one-shot HSE06 on r²SCAN+rVV10 orbitals and geometries gives a vacuum-separated Hf₀.₅Zr₀.₅O₂ (100) slab containing 6 cation planes and constructed from the antipolar orthorhombic structure (space group Pbca) (uncapped, 1×2 surface supercell, Hf and Zr each occupying every other cation plane, face indexed on a 10.0 × 5.2 × 5.1 Å lattice) (remark: not checked against measurements) a surface energy σ (mean of both faces) of 1.85 J/m^2, an energy with respect to the bulk monoclinic (P21/c) phase of 564.6 meV per cation and a total energy of the corresponding bulk phase relative to the bulk m-phase (P21/c) of 54.8 meV per cation.